First-principles data

Formula & Space group & Case & Functional & Remark & Result \\
\hline
amorphous Ga2O3 & - & O atom (neighbours Ga at 1.84 Å (which has 4 O), Ga at 1.96 Å (5 O), Ga at 2.04 Å (4 O); 2.48 Å from the defect) at an O vacancy (charge 0; the missing O was bonded to 3 Ga; nearest metals Ga at 1.4 Å, Ga at 1.6 Å, Ga at 2.1 Å, Ga at 3.0 Å and Ga at 3.4 Å) & LAK with a full core hole on r2SCAN geometries & such values missed their lab check; a learned potential made the glass & O K-edge onset energy relative to that of the same atom in the defect-free cell -0.51 eV; O K-edge absorption centroid shift relative to the same atom without the defect -0.28 eV \\
electron-attachment-induced fragmentation of vapor-phase SnCl$_3$Br into SnCl$_2$Br⁻ and neutral Cl & - & - & r2SCAN-D4//ωB97X-D3(BJ) & not checked against measurements & thermochemical threshold E$_{th}$(0 K) -0.51 eV \\
Hf-Al compound HfAl & Cmcm & 0.2 at.% excess Hf & PBEsol + transition-state theory with r2SCAN vibrations & the same calculation in r2SCAN missed its lab check on diffusion in compounds; a lower path may exist & activation energy for net-transport (non-tracer) diffusion of whole formula units along the a axis at 300 °C 3.22 eV; common logarithm of the a-axis net-transport diffusivity (not the tracer value) of whole formula units in cm²/s at 100 °C -46.0; common logarithm of the a-axis net-transport diffusivity (not the tracer value) of whole formula units in cm²/s at 300 °C -30.8; common logarithm of the a-axis net-transport diffusivity (not the tracer value) of whole formula units in cm²/s at 400 °C -26.6 \\
O vacancy in amorphous In–Ga–Zn–O with a cation ratio In:Ga:Zn of 5:1:6 & - & 162-atom sample no. 2, Fermi level at the conduction band minimum, against ½O2 & HSE & a learned potential made the glass; not checked against measurements & E$_{form}$ (q = 0, most stable site) 2.18 eV \\